Simulation summary

tetragonal PtPdSi (P4/nmm, #129) by r2SCAN → V/N 14.5 A^3/atom
rhombohedral Ca3Al2Te6 (R3, #146), under biaxial strain of -3% in the (0001) plane by HSE06 → theoretical band gap 1.90 eV